At the PET-OMat-S (machine-learned potential) level, RbAlSe2 [R-3m] shows a bulk modulus B_0 of 41 GPa.
At the PBEsol level, Al2InN5Sc2 [R3m] shows a bulk modulus B_0 of 220 GPa.
At the HSE06 level, Ge8PbSi3 [P3m1] shows a bulk modulus B_0 of 70 GPa.
At the PET-OMat-S (machine-learned potential) level, W2Mo2Si7Ge [I4mm] shows a bulk modulus B_0 of 203 GPa.
At the r2SCAN level, Na6O2S [P-31m] shows a bulk modulus B_0 of 30 GPa.
According to PET-OMAD-S (machine-learned potential), GaSc2Zn [P4/mmm] has a bulk modulus B_0 of 80 GPa.
According to HSE06, Cu4NiZr [F-43m] has a bulk modulus B_0 of 147 GPa.
According to PBEsol, Cd2Sn2S3Se [R3m] has a bulk modulus B_0 of 69 GPa.
At the PBEsol level, Au3Mg2Sc2Zn [P-4m2] shows a bulk modulus B_0 of 99 GPa.
At the MACE-MPA-0 (machine-learned potential) level, LaNiAl [C2/m] shows a bulk modulus B_0 of 57 GPa.
At the PBEsol level, InBPSb [R3m] shows a bulk modulus B_0 of 77 GPa.
According to PBEsol, AuGaLaMg [F-43m] has a bulk modulus B_0 of 71 GPa.
According to PBEsol, Al2GaN6Sc3 [P-3m1] has a bulk modulus B_0 of 229 GPa.
At the PBEsol level, S4TeTl2 [I4/m] shows a bulk modulus B_0 of 17 GPa.
According to PET-OMat-S (machine-learned potential), MgHfZrAg [P4mm] has a bulk modulus B_0 of 73 GPa.
At the PBEsol level, BaCuTe2 [I-4m2] shows a bulk modulus B_0 of 49 GPa.
According to PBEsol, MgO3Pd2 [Immm] has a bulk modulus B_0 of 181 GPa.
At the HSE06 level, CoInPdSc [F-43m] shows a bulk modulus B_0 of 112 GPa.
According to PET-OMat-S (machine-learned potential), Cu2MoZr3 [P4/mmm] has a bulk modulus B_0 of 118 GPa.
According to PET-OMat-S (machine-learned potential), Al5P3Sb2 [I-4m2] has a bulk modulus B_0 of 66 GPa.
According to PBEsol, BaSb2Sr2 [P-3m1] has a bulk modulus B_0 of 29 GPa.
According to PBEsol, GeK4Se2SnTe2 [Pm] has a bulk modulus B_0 of 16 GPa.
At the PET-OMAD-S (machine-learned potential) level, Hg3Mg4O7 [I4/mmm] shows a bulk modulus B_0 of 113 GPa.
According to PBEsol, VPd [P4/mmm] has a bulk modulus B_0 of 223 GPa.
At the PET-OMAD-S (machine-learned potential) level, Y3ScS4 [Pm-3m] shows a bulk modulus B_0 of 101 GPa.
According to r2SCAN, CsI8Rb3 [Cm] has a bulk modulus B_0 of 8 GPa.
At the EAM (force field) level, Ta2TiCo9 [P-3m1] shows a bulk modulus B_0 of 195 GPa.
According to PBEsol, CaPb4Se5 [I4/m] has a bulk modulus B_0 of 53 GPa.
At the PET-MAD-S 1.6 (machine-learned potential) level, RaSrSe2 [R-3m] shows a bulk modulus B_0 of 38 GPa.
According to PET-OMat-S (machine-learned potential), BeHgMnSe3 [Imm2] (remark: not the ground state) has a bulk modulus B_0 of 53 GPa.
At the r2SCAN level, AlCl6Cs2K [Fm-3m] shows a bulk modulus B_0 of 22 GPa.
According to PET-OMat-S+D3(BJ) (machine-learned potential), zinc orthosilicate [I-42m] has a bulk modulus B_0 of 102 GPa.